DFT results

Calculations on Zn4BeSSe4 (space group No. 160) with MACE-MPA-0 (machine-learned potential) yield an average volume per atom of 22 A^3/atom.